Calculations on ZrVI$_6$ in P$\bar{3}$1m with r2SCAN+D3(BJ) (remark: not the ground state) yield a lattice constant a of 7.213 Å and a lattice constant c of 6.745 Å.
Calculations on Pb$_\text{Si}$ (site 4 of 5) in SnSi$_7$Ge$_8$ in Pmm2 (site fraction 1/14) with r2SCAN yield a lattice constant a of 4.000 Å, a length of lattice vector b of 7.998 Å, a lattice constant c of 11.32 Å, a doped-site bond distance d$_{avg}$, averaged over the 4 nearest neighbours of 2.640 Å and a change in average atomic volume of 2.358 %.
With r2SCAN, we obtain for Ag$_2$CdSnS$_3$Se in Cm a lattice constant a of 8.258 Å, a length of lattice vector b of 8.146 Å and a lattice constant c of 7.295 Å.
With r2SCAN, we obtain for Ta$_\text{Zr}$ (next to 3 Bi, 3 Ga and 2 Zr) in Zr$_{10}$Ga$_3$Bi$_3$ in P$\bar{6}$2m (5% Ta substitution) a lattice constant a of 8.382 Å, a lattice constant c of 5.741 Å, a doped-site bond distance d$_{avg}$, averaged over the 8 nearest neighbours of 2.905 Å and a change in average atomic volume of -0.893 %.
Calculations on NbW$_2$Mo$_5$ in I4/mmm with r2SCAN yield a lattice constant a of 6.343 Å and a lattice constant c of 6.341 Å.
With PBEsol, we obtain for ErAl3C3 in P63/mmc a lattice constant a of 3.403 Å and a lattice constant c of 17.05 Å.
Calculations on Fe$_4$NiAl$_5$ in P4/mmm with PBEsol yield a lattice constant a of 2.856 Å and a lattice constant c of 14.14 Å.
With PBEsol, we obtain for hexagonal BaTiO3 in P63/mmc a lattice constant a of 5.687 Å and a lattice constant c of 13.88 Å. In the lab, it shows a = 5.725, c = 13.967 Å (hexagonal).
Calculations on Sn$_\text{In}$ (next to 2 As and 2 Te) in AgIn$_3$As$_2$Te$_2$ in P$\bar{4}$m2 (site fraction 1/12) with r2SCAN yield a lattice constant a of 4.462 Å, a lattice constant c of 12.65 Å, a doped-site bond distance d$_{avg}$, averaged over the 4 nearest neighbours of 2.767 Å and a change in average atomic volume of 0.808 %.
With r2SCAN, we obtain for P$_\text{S}$ (next to 1 Hg and 3 Zn) in HgZn$_2$S$_2$Te in P3m1 (site fraction 1/8) a lattice constant a of 4.065 Å, a lattice constant c of 10.26 Å, a doped-site bond distance d$_{avg}$, averaged over the 4 nearest neighbours of 2.364 Å and a change in average atomic volume of -0.664 %.
With r2SCAN, we obtain for Nb$_8$FeS$_9$ in R3m (close dopant pair) a lattice constant a of 9.892 Å, a lattice constant c of 19.80 Å and a minimum distance between the two iron atoms of 3.238 Å.
With PBEsol, we obtain for Au$_3$Sn$_2$Bi in P2$_1$/m a lattice constant a of 7.523 Å, a length of lattice vector b of 4.215 Å, a lattice constant c of 9.162 Å, a ρ of 12.34 g cm⁻³, a mean nearest-neighbor separation of 2.833 Å and a conventional unit-cell parameter β of 106.1 degrees.
With r2SCAN, we obtain for Pd$_2$CuSn in P4/mmm a lattice constant a of 4.009 Å and a lattice constant c of 3.821 Å.
With r2SCAN, we obtain for PdNi$_2$Si$_2$ in P4/mbm a lattice constant a of 6.539 Å and a lattice constant c of 2.782 Å.
With r2SCAN, we obtain for Mn substituting for Cu in Au3Cu in Pm-3m (12.5% Mn) a lattice constant a of 4.021 Å, a doped-site bond distance d$_{avg}$, averaged over the 12 nearest neighbours of 2.859 Å and a change in average atomic volume of 0.886 %.
Calculations on MgCd$_3$ZnTe$_5$ in R3m with r2SCAN yield a lattice constant a of 4.558 Å, a lattice constant c of 56.00 Å, a ρ of 5.266 g cm⁻³, a mean nearest-neighbor separation of 2.768 Å and a smallest interatomic separation of 2.649 Å.